Calculated properties

PBE0-D3(BJ) predicts that the gas-phase reaction TiF(OH)3 → Ti(OH)3 + F has a R(Ti-F_LG) in the reactant, LG = leaving group of 1.770 Å, a total bond order to the leaving ligand (Wiberg-Mayer analysis) of 0.81, a reciprocal of the compliance constant of the bond that breaks of 413 N/m, a Q_Bader(L), L = leaving ligand, reactant geometry of -0.67 e and an electronic dissociation energy to unrelaxed fragments of 594 kJ/mol.